Computed values

A neutral O vacancy (VO) in monoclinic LaTaO4 (P2_1/c, #14) (Wyckoff position 4e at (0.16, -0.01, 0.14), O-rich limit) was studied in r²SCAN, where its energy of formation with atoms fixed at their unrelaxed positions equals 6.68 eV and its net moment change equals 0.0 μ_B. Within r²SCAN, a neutral Al vacancy (VAl) in Sr3Al3TaSi2O14 (P321, #150) (under aluminum-rich conditions) is found to have an energy of formation with atoms fixed at their unrelaxed positions of 14.20 eV and a net moment change of 1 μ_B. Within r2SCAN+rVV10, a neutral Sb vacancy (VSb) in GaSb (under antimony-rich conditions) (remark: ends as Ga on Sb's site beside a vacancy of Ga) is found to have an energy of formation with atoms fixed at their unrelaxed positions of 3.73 eV. A neutral Cs vacancy in CsPO2F2 (Pnma) (Cs-rich) was studied in r²SCAN, where its energy of formation with atoms fixed at their unrelaxed positions equals 6.79 eV and its net moment change equals 1 μ_B. Within r²SCAN, a neutral O vacancy (VO) in Ca2Zr7O16 (R-3, #148) (Wyckoff 6c, x = 0, y = 0, z = 0.42, oxygen-rich) is found to have an energy of formation with atoms fixed at their unrelaxed positions of 6.25 eV and a net moment change of 0.0 μ_B. Within r²SCAN, a neutral Al vacancy (VAl) in La2Cu2Al (C2/c, #15) (under aluminum-rich conditions) (remark: ends as Cu on Al's site beside a vacancy of Cu) is found to have an energy of formation with atoms fixed at their unrelaxed positions of 2.33 eV and a net moment change of 0.0 μ_B. A neutral Zr vacancy (VZr) in Zr4CN3 (Pm-3m, #221) (lattice site 1a (0 0 0), μ_Zr at the Zr-rich limit) was studied in r²SCAN, where its energy of formation with atoms fixed at their unrelaxed positions equals 4.17 eV and its net moment change equals 0.0 μ_B. A neutral Si vacancy (VSi) in PrCuSi (P6_3/mmc, #194) (under silicon-rich conditions) was studied in r²SCAN, where its energy of formation with atoms fixed at their unrelaxed positions equals 2.81 eV and its net magnetic moment change without the 4f contribution equals 0.0 μ_B. A neutral vanadium vacancy (Vac_{V}) in VNiSi (Pnma, #62) (under vanadium-rich conditions) was studied in r²SCAN, where its energy of formation with atoms fixed at their unrelaxed positions equals 2.59 eV and its net moment change equals 2 μ_B. Within r²SCAN, a neutral As vacancy in marcasite-type RuAs2 (Pnnm) (As-rich) is found to have an energy of formation with atoms fixed at their unrelaxed positions of 4.03 eV and a net moment change of 1 μ_B. Within r²SCAN, a neutral Pd vacancy (Vac_{Pd}) in D022 VPd3 (I4/mmm, #139) (2b site (0, 0, 0.5), under Pd-rich conditions) is found to have an energy of formation with atoms fixed at their unrelaxed positions of 1.63 eV and a net moment change of 0.2 μ_B. Within r²SCAN, a neutral Ti vacancy (VTi) in Ba3SrTi4O12 (I4mm, #107) (under titanium-rich conditions) is found to have an energy of formation with atoms fixed at their unrelaxed positions of 17.20 eV and a net moment change of 2 μ_B.